DFT results

## Fe(OH)⁻ + OH dissociation channel of gas-phase Fe(OH)2⁻
ωB97M-V//ωB97X-D3(BJ) results
remark: not checked against measurements
dissociation energy (T = 0 K): 4.43 eV

## reaction SnH3Br⁺(g) → SnH2Br⁺(g) + H(g)
ωB97M-V//ωB97X-D3(BJ) results
remark: not checked against measurements
dissociation energy (T = 0 K): 0.87 eV